Computed values

Q: What does GGA-PBEsol give for orthorhombic Fe2Co4Si3Ge (space group #25) ([001] axis strained uniaxially by +1%)?
A: The longest Si bond length in the first coordination shell is 2.552 Å and the mean lateral strain ε_lat is -0.251 %.

Task: estimate the HSE result for monoclinic indium pyrosilicate (space group #12) ([001] axis strained uniaxially by +0.8%).
Answer: longest Si bond length in the first coordination shell 1.635 Å and mean lateral strain ε_lat -0.270 %

Task: estimate the r²SCAN result for orthorhombic Hf3Co2Ni2Si5 (space group #25) (P = 12 GPa).
Answer: longest Si bond length in the first coordination shell 3.054 Å and ΔV/V0 -6.136 %

Q: What does r²SCAN give for orthorhombic silicon(IV) oxide (space group #19) (+2% biaxial strain parallel to (010))?
A: The longest Si bond length in the first coordination shell is 1.613 Å.

Q: What does r²SCAN give for HfNbCoSi2 (space group C2/m) (-1.5% biaxial strain in the (010) plane)?
A: The longest Si bond length in the first coordination shell is 2.815 Å and the lattice strain perpendicular to the (010) planes is 1.428 %.

Q: What does HSE give for zinc orthosilicate-V (space group #74) (+3% biaxial strain parallel to (001))?
A: The longest Si bond length in the first coordination shell is 1.718 Å and the lattice strain perpendicular to the (001) planes is -3.441 %.

Task: estimate the r²SCAN result for orthorhombic BaSi2 (space group Pnma).
Answer: longest Si bond length in the first coordination shell 2.414 Å

Q: What does r²SCAN give for orthorhombic LaPdSi2 (space group #63) (+2.25% biaxial strain parallel to (001))?
A: The longest Si bond length in the first coordination shell is 2.519 Å and the lattice strain perpendicular to the (001) planes is -1.920 %.

Q: What does r²SCAN give for orthorhombic Pt6GeSi2 (space group #69) (-0.8% biaxial strain parallel to (001))?
A: The longest Si bond length in the first coordination shell is 2.475 Å and the lattice strain perpendicular to the (001) planes is 0.544 %.

Q: What does r²SCAN give for orthorhombic Ti3Ni4Ge2Si2 (space group #71)?
A: The longest Si bond length in the first coordination shell is 2.298 Å.

Task: estimate the GGA-PBEsol result for orthorhombic RuCo2GeSi2 (space group #38) ([001] axis strained uniaxially by +2%).
Answer: longest Si bond length in the first coordination shell 2.898 Å and mean lateral strain ε_lat -0.702 %

Q: What does HSE06+D3 give for monoclinic GeH3BCl5NSi (space group #11) (P = 3 GPa)?
A: The longest Si bond length in the first coordination shell is 1.698 Å and the ΔV/V0 is -19.94 %.

Q: What does GGA-PBEsol give for orthorhombic MnFe14Si (space group #65) ([100] axis strained uniaxially by +2.25%)?
A: The longest Si bond length in the first coordination shell is 2.417 Å and the mean lateral strain ε_lat is -0.830 %.

Q: What does GGA-PBEsol give for Sr2Mn4Si3Ge (space group Amm2) (at 6 GPa)?
A: The longest Si bond length in the first coordination shell is 2.329 Å and the ΔV/V0 is -6.121 %.

Task: estimate the r²SCAN result for monoclinic iron monosilicide (space group #14) ([100] axis strained uniaxially by -0.8%).
Answer: longest Si bond length in the first coordination shell 2.788 Å and mean lateral strain ε_lat 0.223 %

Q: What does r²SCAN give for monoclinic ordered Ge0.75Si0.25 (space group #11) (-2% biaxial strain parallel to (001))?
A: The longest Si bond length in the first coordination shell is 2.403 Å and the lattice strain perpendicular to the (001) planes is 0.850 %.